r²SCAN run on SrRhSi2 (R-3m) finished: imaginary part of the interband dielectric function at 0.5 eV = 51, imaginary part of the interband dielectric function at 0.75 eV = 33, imaginary part of the interband dielectric function at 1 eV = 16, imaginary part of the interband dielectric function at 1.25 eV = 9.4, imaginary part of the interband dielectric function at 1.5 eV = 7.7, imaginary part of the interband dielectric function at 2 eV = 7.6
r²SCAN run on tetragonal Au1 Ge3 Pt4 Y2 (P4̄m2) finished: imaginary part of the interband dielectric function at 0.5 eV = 90, imaginary part of the interband dielectric function at 0.75 eV = 47, imaginary part of the interband dielectric function at 1 eV = 26, imaginary part of the interband dielectric function at 1.25 eV = 20, imaginary part of the interband dielectric function at 1.5 eV = 19, imaginary part of the interband dielectric function at 2 eV = 9.7
r²SCAN run on hexagonal Cu6 Ni2 Pd1 (P6̄m2) finished: imaginary part of the interband dielectric function at 0.5 eV = 82, imaginary part of the interband dielectric function at 0.75 eV = 39, imaginary part of the interband dielectric function at 1 eV = 30, imaginary part of the interband dielectric function at 1.25 eV = 25, imaginary part of the interband dielectric function at 1.5 eV = 22, imaginary part of the interband dielectric function at 2 eV = 15
r²SCAN run on In15GaSn4 (P4/mmm) finished: imaginary part of the interband dielectric function at 3 eV = 5.5, imaginary part of the interband dielectric function at 5 eV = 1.1
r²SCAN run on rhombohedral Ca1 In2 Zn9 (R3̄m) finished: imaginary part of the interband dielectric function at 0.5 eV = 154, imaginary part of the interband dielectric function at 0.75 eV = 94, imaginary part of the interband dielectric function at 1 eV = 78, imaginary part of the interband dielectric function at 1.25 eV = 56, imaginary part of the interband dielectric function at 1.5 eV = 47, imaginary part of the interband dielectric function at 2 eV = 34
r²SCAN run on tetragonal Mg1 Ni3 Sc2 (P4/mmm) finished: imaginary part of the interband dielectric function at 0.5 eV = 50, imaginary part of the interband dielectric function at 0.75 eV = 23, imaginary part of the interband dielectric function at 1 eV = 16, imaginary part of the interband dielectric function at 1.25 eV = 15, imaginary part of the interband dielectric function at 1.5 eV = 11, imaginary part of the interband dielectric function at 2 eV = 8.5
r²SCAN run on tetragonal ordered CaIn₂.₅Ga₀.₅ (I4/mmm) finished: imaginary part of the interband dielectric function at 3 eV = 4.3, imaginary part of the interband dielectric function at 5 eV = 4.9
r²SCAN run on YMgGa4 (P-6m2) finished: imaginary part of the interband dielectric function at 0.5 eV = 53, imaginary part of the interband dielectric function at 0.75 eV = 81, imaginary part of the interband dielectric function at 1 eV = 70, imaginary part of the interband dielectric function at 1.25 eV = 58, imaginary part of the interband dielectric function at 1.5 eV = 43, imaginary part of the interband dielectric function at 2 eV = 27
r²SCAN run on tetragonal ordered Mg₂.₅Zn₀.₅Ag₂ (P4/mmm) finished: imaginary part of the interband dielectric function at 3 eV = 3.8, imaginary part of the interband dielectric function at 5 eV = 2.1
r²SCAN run on tetragonal In1 Pd2 Pr2 (P4/mbm) finished: imaginary part of the interband dielectric function at 0.5 eV = 73, imaginary part of the interband dielectric function at 0.75 eV = 62, imaginary part of the interband dielectric function at 1 eV = 35, imaginary part of the interband dielectric function at 1.25 eV = 20, imaginary part of the interband dielectric function at 1.5 eV = 17, imaginary part of the interband dielectric function at 2 eV = 14
r²SCAN run on orthorhombic Ge1 Ta1 (Immm) finished: imaginary part of the interband dielectric function at 0.5 eV = 39, imaginary part of the interband dielectric function at 0.75 eV = 35, imaginary part of the interband dielectric function at 1 eV = 30, imaginary part of the interband dielectric function at 1.25 eV = 27, imaginary part of the interband dielectric function at 1.5 eV = 25, imaginary part of the interband dielectric function at 2 eV = 23
r²SCAN run on monoclinic Au1 Rh2 Te4 (C2/m) finished: imaginary part of the interband dielectric function at 0.5 eV = 28, imaginary part of the interband dielectric function at 0.75 eV = 30, imaginary part of the interband dielectric function at 1 eV = 30, imaginary part of the interband dielectric function at 1.25 eV = 27, imaginary part of the interband dielectric function at 1.5 eV = 23, imaginary part of the interband dielectric function at 2 eV = 24
r²SCAN run on hexagonal In1 Pt1 Yb1 (P6̄2m) finished: imaginary part of the interband dielectric function at 3 eV = 11, imaginary part of the interband dielectric function at 5 eV = 6.1
r²SCAN run on orthorhombic Pt1 Rh2 Sn2 (Cmc2₁) finished: imaginary part of the interband dielectric function at 0.5 eV = 61, imaginary part of the interband dielectric function at 0.75 eV = 35, imaginary part of the interband dielectric function at 1 eV = 29, imaginary part of the interband dielectric function at 1.25 eV = 28, imaginary part of the interband dielectric function at 1.5 eV = 23, imaginary part of the interband dielectric function at 2 eV = 21
r²SCAN run on tetragonal Nb1 Ti2 Zn3 (P4/mmm) finished: imaginary part of the interband dielectric function at 3 eV = 17, imaginary part of the interband dielectric function at 5 eV = 5.2
r²SCAN run on orthorhombic B3 Co1 Mo1 (Cmcm) finished: imaginary part of the interband dielectric function at 3 eV = 15, imaginary part of the interband dielectric function at 5 eV = 10